First-principles data

## CoSnCl5F (P1), at 2 GPa
HSE results
net spin moment: 0.38 μB per atom

## La2FeSn (R3m)
LDA (VWN) results
remark: not the ground state
net spin moment: 0.34 μB per atom